LAK on r²SCAN geometries gives an O atom (bonded to 2 Ga; 3.69 Å from the defect) at an O vacancy (charge 0; the missing O was bonded to 3 In; nearest metals In at 1.8 Å, In at 2.0 Å, In at 2.0 Å, Ga at 3.2 Å and In at 3.6 Å) in a-InGaO (In:Ga = 1:1) (remark: such values missed their lab check; a learned potential made the glass) a quadrupole coupling C_Q of ¹⁷O of -5.04 MHz.
BEEF-vdW on rescaled rev-vdW-DF2 geometries predicts that substitutional Ga at a top-layer Ni site of the Ni-terminated δ-Ni2Si(100) surface (axes b < a < c) (remark: the same calculation in rev-vdW-DF2 missed its lab check on pure metals) has a segregation energy (from the like site 4.4 Å deep, negative if this site is favored) of -1.71 eV.
r²SCAN-D4//ωB97X-D3(BJ) gives the gas-phase dissociation Fe(chd)(CO)2 → Fe(chd)(CO) + CO (chd: 1,3-cyclohexadiene) (remark: not checked against measurements; a ground state's spin is unsure) a bond dissociation energy at 0 K of 1.77 eV.
HSE06 hybrid DFT gives interstitial fluorine (F(i)) in CN4Si2 in #41 (with the pure elements as reservoirs) (remark: a lower state may be missing; not checked against measurements) a formation energy with Fermi level in mid gap of -2.06 eV, a most stable charge with Fermi level in mid gap of -1 e and a formation energy with Fermi level at valence band top (charge -1) of 0.85 eV.